Cu3TeO3F3 (space group #146) / DFT (r2SCAN) / net magnetization 0.20 μB/atom
MnRh2Cd4 (space group #123) / DFT (r2SCAN) / net magnetization 0.00 μB/atom
Ti6IrCo (space group #139) / DFT (r2SCAN) / net magnetization 0.15 μB/atom
FeSe (space group P63/mmc) / DFT (r2SCAN) (remark: doubtful: it relaxed to a cell whose proportions differ from the given one's by over 8%) / net magnetization 1.99 μB/atom
MgAg2MnO4 (space group #10) / DFT-LDA / net magnetization 0.38 μB/atom
NpCo2 (space group #166) / SCAN+rVV10 (remark: doubtful) / net magnetization 0.02 μB/atom
Co4Rh (space group I4/m), at 8 GPa / DFT-LDA / net magnetization 1.11 μB/atom
SmLa2O4Cl (space group #123) / DFT (r2SCAN) / net magnetization 0.62 μB/atom
MgErIr4 (space group #216) / hybrid DFT (HSE06) / net magnetization 0.45 μB/atom
MnC18N5H16O4 (space group #2), uniaxial strain ∥ [001]: +4.5%, transverse dimensions constant / LDA+U / net magnetization 0.09 μB/atom
Cd4Co (space group #72) / HSE12 / net magnetization 0.31 μB/atom
CoPd2 (space group C2/m), spins alternating (010) planes / AM05 / net magnetization 0.00 μB/atom